Simulation summary

We ran r²SCAN on CrIrAl2O8 (Cmmm) and found that its mean density of states in a window of roughly ±0.4 eV centred on EF is 0.303 states/eV per atom, its spin polarization near EF is 46.65 % and its largest local spin magnetic moment μ_spin is 1.897 μB.

We ran HSE on CrCuRb2Cl6 (P-3m1) (up-up-down magnetic order) and found that its largest local spin magnetic moment μ_spin is 2.738 μB and its energy relative to the ferromagnetically initialized state is 0.467 meV per Cr atom.

We ran r²SCAN on Al3NiCo2 (P4/mmm) and found that its mean density of states in a window of roughly ±0.2 eV centred on EF is 0.548 states/eV per atom.

We ran PET-OMat-S (machine-learned potential) on InGaSbAs (Cm) and found that its E_f is -0.17 eV per atom.